Computed values

- Pd9Ag2Sn in P4/mmm, Cd substituting for Sn (Cd_Sn), on 1 of 4 sublattice sites: r2SCAN+D3(BJ)-ATM density of states within about 0.4 eV of the Fermi energy 0.806 states/eV per atom
- B20 MnSi in P213: PBEsol density of states within about 0.2 eV of the Fermi energy 0.686 states/eV per atom, spin polarisation near the Fermi level -36.49 %, maximum local spin moment 0.963 μB [measured: ordered moment 0.4 μB (B20, for Mn, approximate, helical ordered state)]
- Mn5Ge(100) slab in Cmmm, 3.7 Å thick film: PBEsol (remark: doubtful) surface energy σ 2.80 J/m²
- Fe2Rh8Zn2Sn3Pb in I4/mmm: BEEF-vdW net spin moment 0.49 μB per atom
- Sc3RuAg2 in P4/mmm, neutral Ru vacancy, 24-atom cell: SG4 density of states within about 0.4 eV of the Fermi energy 0.836 states/eV per atom
- Mg3Tl4Al2 in C2/m: MACE-MPA-0 (machine-learned potential) heat of formation 0.11 eV per atom
- Ta2O5 in Pbam: r²SCAN unit cell dimension a 5.639 Å, unit-cell edge length b 12.03 Å, unit cell dimension c 3.569 Å
- PdAu3Al in C2/m: SevenNet-0 (machine-learned potential) lowest zone-center optical phonon frequency (negative if imaginary) 30.23 cm^-1
- Ca3Mg2Al in Cmmm: TM density of states within about 0.4 eV of the Fermi energy 0.719 states/eV per atom
- MnCo(10-10) slab in P-3m1, 8.5 Å thick film: PBEsol (remark: doubtful) net spin moment 0.59 μB per atom
- antifluorite Li2S in Fm-3m, (110) surface, 10.1 Å film: HSE06@PBE IP 6.13 eV
- Hf2Sn2S3Se5 in P3m1, Bi substituting for Se (site 3 of 5), 1 in 15: LDA (remark: doubtful: the moment doesn't fit the electron count, so bands are partly filled on this k-mesh) total spin magnetic moment of the cell 0.738 μB, maximum local spin moment 0.161 μB
- In8PAs3Sb4 in Pm, neutral As-on-Sb antisite (site 4 of 4), 32-atom cell, from the pure elements: rMS-RPBEl (remark: doubtful: it includes the strain energy of another functional's geometry) energy of formation -0.33 eV
- InAl2NP2 in Imm2, (100) surface, 7.5 Å film: HSE06 IP 6.11 eV
- Ag7Cu2 in R-3, neutral Cu self-interstitial (Cu_i), supercell of 36 atoms, under copper-rich conditions: PET-OMat-S (machine-learned potential) energy of formation 1.12 eV
- orthorhombic CaVO3 in Pnma, Au substituting for vanadium (Au_V), on 1 of 8 sublattice sites: OFR2 (remark: doubtful: it includes the strain energy of another functional's geometry) energy of substitution 7.51 eV